amorphous SiO2 with 4.1×10¹⁴ OH/cm², reaction O-H* + Ni(dmap)2 → O-Ni(dmap)* + Hdmap (Ni(dmap)2 = bis(1-dimethylamino-2-propoxo)nickel) at a full inhibitor layer of (dimethylamino)trimethylsilane (bound by SiMe3(NMe2) + H* → SiC3H9* + C2H7N; 2.8 per nm²), less one molecule per cell,, 1.45 nm² cell | ωB97M-V//r2SCAN+rVV10 (remark: not checked against measurements; one patch of a glass that a learned potential made; the slab has a lower form) | overall reaction energy, separated reactants to separated products: 0.58 eV
clean Ru(10-10), reaction MoCl5 → MoCl4* + Cl* at a full inhibitor layer of (dimethylamino)trimethylsilane (bound by SiMe3(NMe2) → SiC5H14N* + ½ H2; 2.2 per nm²), 0.92 nm² cell, gas at 10 Pa | transition-state theory on r2SCAN+rVV10 (remark: not checked against measurements; r2SCAN+rVV10's magnetism here may be an artefact; the product can fall back, so it assumes a further step that takes 1 s; with estimated vibrations) | log10 of the site-normalized net reaction rate in s⁻¹ at 250 °C, with competing channels neglected: -3.5 | log10 of the site-normalized net reaction rate in s⁻¹ at 400 °C, with competing channels neglected: -2.7 | log10 of the site-normalized net reaction rate in s⁻¹ at 550 °C, with competing channels neglected: -2.1
TiN (100), bare, reaction MoO2Cl2 → MoO2Cl2* (between the inhibitors) at a full inhibitor layer of butylsilane (bound by SiH3(nBu) → SiC4H11* + ½ H2; 5.6 per nm²), 1.78 nm² cell, gas at 10 Pa | transition-state theory on rev-vdW-DF2//r2SCAN+rVV10 (remark: not checked against measurements; from a constrained structure, not a true saddle; the reference layer relaxed to a lower form; the top may be a constrained point on the way into the layer; with estimated vibrations) | Arrhenius E_a of the reaction from the adsorbed state at 400 °C: 3.26 eV | log10 of the forward rate constant from the adsorbed state (s⁻¹) at 400 °C: -12.3 | base-10 logarithm of the reverse rate coefficient in s⁻¹ at 400 °C: -33.3 | log10 of the reaction probability at 400 °C: -27.9
clean W(110), Mo(CO)6 adsorbed on a full inhibitor layer of (dimethylamino)dimethyl(octyl)silane (bound by SiMe2(nOct)(NMe2) → SiC11H26N* + CH3*; 1.3 per nm²), 1.48 nm² cell | r2SCAN+rVV10 (remark: it binds more strongly between the inhibitors) | nearest-neighbor distance from the molecule's O to inhibitor H: 2.63 angstrom | z(Mo, precursor) − z(top heavy atom, undisturbed layer): 0.0 angstrom | net molecular charge in the adsorbed state (Bader partitioning): -0.04 e
a-HfO2 (6.7 OH nm⁻²) bearing O-Ru(dmpd)* from O-H* + Ru(dmpd)2 → O-Ru(dmpd)* + Hdmpd, reaction Ru(dmpd)* + H2 → RuH* + Hdmpd, 1.19 nm² cell | r2SCAN+rVV10 (remark: not checked against measurements; one patch of a glass that a learned potential made; the precursor's own reaction is doubtful; the reference surface relaxed to a lower form) | apparent barrier (transition state vs. separated reactants): -0.03 eV | reaction energy from the separated reactants to the adsorbed products: -0.22 eV
Si0.5Ge0.5(100)-(2×1) slab with one H adsorbed on each atom of the surface dimers, reaction Si-H* + MoCl5 → Si-Cl* + MoHCl4, 1.22 nm² cell, gas at 10 Pa | transition-state theory on HSE06-D3(BJ)//r2SCAN+rVV10 (remark: r2SCAN+rVV10 missed its lab check on sticking probabilities; one random arrangement of the alloy; the saddle may be that of another motion; with estimated vibrations) | log10 of the forward rate constant from the adsorbed state (s⁻¹) at 250 °C: 6.3
amorphous Al2O3 with 7.2 OH per nm², reaction C10H23OSi* + H2 → C10H24OSi + H* at a full inhibitor layer of (dimethylamino)dimethyl(octyl)silane (bound by SiMe2(nOct)(NMe2) + H* → SiC10H23* + C2H7N; 2.7 per nm²), 1.11 nm² cell | r2SCAN+rVV10 (remark: crowded by its periodic images; one patch of a glass that a learned potential made; the slab has a lower form) | Bader partial charge on the reacting Al atom in the transition-state structure: 2.58 e | Bader partial charge on the reacting O atom in the transition-state structure: -1.54 e
Si(100)-(2×1), with one H on each dimer atom, H2 adsorbed on a full inhibitor layer of butylphosphonic acid (bound by BuPO3H2 + H* → PC4H10O3* + H2; 5.1 per nm²), 1.18 nm² cell | r2SCAN+rVV10 (remark: this method missed its lab check on layers' densities and losses) | non-dissociative adsorption energy (negative if bound): -0.04 eV
amorphous Si3N4 with 4.3 NH2 and 4.3 NH per nm², bis(ethylcyclopentadienyl)ruthenium adsorbed on a full inhibitor layer of (3-aminopropyl)triethoxysilane (bound by APTES → SiC9H22NO3* + H*; 1.7 per nm²), 1.16 nm² cell | transition-state theory on HSE06-D3(BJ)//r2SCAN+rVV10 (remark: not checked against measurements; one patch of a glass that a learned potential made; the reference layer relaxed to a lower form; the slab has a lower form; with estimated vibrations) | E_a(molecular desorption, 250 °C) in the Arrhenius rate law: 0.79 eV | decadic logarithm of the molecular desorption rate constant in s⁻¹ at 150 °C: 8.8 | decadic logarithm of the molecular desorption rate constant in s⁻¹ at 250 °C: 10.6 | decadic logarithm of the molecular desorption rate constant in s⁻¹ at 350 °C: 11.8
clean Cu(111), SiH3(NSi2H6) adsorbed on a full inhibitor layer of butanethiol (bound by BuSH → C4H9S* + ½ H2; 6.1 per nm²), less one molecule per cell,, 1.48 nm² cell, gas at 10 Pa | transition-state theory on optB88-vdW//r2SCAN+rVV10 (remark: not checked against measurements; with estimated vibrations) | base-10 logarithm of the equilibrium fractional coverage of the intact adsorbate at 250 °C, without reactions: -6.6
bare Mo(110), reaction [O]* + MoF6 → F* + [O]MoF5* at a full inhibitor layer of acetic acid (bound by AcOH → C2H3O* + O* + ½ H2; 3.9 per nm²), 1.54 nm² cell, gas at 10 Pa | transition-state theory on r2SCAN+rVV10 (remark: not checked against measurements; other bonds change too; the adsorbed precursor is ionized, so this holds only at about one per cell; the product can fall back, so it assumes a further step that takes 1 s; what leaves is a radical; with estimated vibrations) | log10 of the site-normalized net reaction rate in s⁻¹ at 250 °C, with competing channels neglected: 4.2 | log10 of the site-normalized net reaction rate in s⁻¹ at 400 °C, with competing channels neglected: 3.6 | log10 of the site-normalized net reaction rate in s⁻¹ at 550 °C, with competing channels neglected: 0.8
a-MoO3 with 4.1 OH/nm² (Mo native oxide model), reaction O-H* + Ru(EtCp)2 → O-Ru(EtCp)* + EtCpH (Ru(EtCp)2 = bis(ethylcyclopentadienyl)ruthenium) at a full inhibitor layer of pyridine (bound by pyridine → C5H4N* + H*; 2.0 per nm²), 1.46 nm² cell | rev-vdW-DF2//r2SCAN+rVV10 (remark: not checked against measurements; a structure isn't fully relaxed; its electronic state is in doubt; one patch of a glass that a learned potential made) | overall reaction energy, separated reactants to separated products: 1.31 eV
disordered RuO2 layer on Ru(0001), with 3.8 OH per nm² (a model of ruthenium's native oxide), reaction Ru(EtCp)2 → C14H17Ru* + H* (by C-H scission, and then H2O leaves to the gas; Ru(EtCp)2 = bis(ethylcyclopentadienyl)ruthenium) at a full inhibitor layer of pyridine (bound by pyridine → pyridine*; 1.9 per nm²), less one molecule per cell,, 1.57 nm² cell | optB88-vdW//r2SCAN+rVV10 (remark: not checked against measurements; its electronic state is in doubt; one patch of a glass that a learned potential made) | reaction energy from the separated reactants to the adsorbed products: -0.77 eV | overall reaction energy, separated reactants to separated products: 0.13 eV
TiC (100), bare, RuO4 adsorbed, 1.21 nm² cell, gas at 10 Pa | transition-state theory on rev-vdW-DF2//r2SCAN+rVV10 (remark: not checked against measurements; a structure isn't fully relaxed) | base-10 logarithm of the equilibrium fractional coverage of the intact adsorbate at 250 °C, without reactions: 0.0
OH-terminated hexagonal La2O3(0001) at a coverage of 10.0 OH nm⁻², reaction O-H* + Ru(EtCp)2 → O-Ru(EtCp)* + EtCpH (Ru(EtCp)2 = bis(ethylcyclopentadienyl)ruthenium) at a full inhibitor layer of butanethiol (bound by BuSH + OH* → C4H9S* + H2O; 5.8 per nm²), 1.20 nm² cell, gas at 10 Pa | transition-state theory on rev-vdW-DF2//r2SCAN+rVV10 (remark: not checked against measurements; crowded by its periodic images; from a constrained structure, not a true saddle; the final products' energy is unknown; the slab has a lower form; the surface has many forms, and lower ones may exist; with estimated vibrations) | log10 of the site-normalized net reaction rate in s⁻¹ at 150 °C, with competing channels neglected: -147.2 | log10 of the site-normalized net reaction rate in s⁻¹ at 250 °C, with competing channels neglected: -119.4 | log10 of the site-normalized net reaction rate in s⁻¹ at 350 °C, with competing channels neglected: -100.4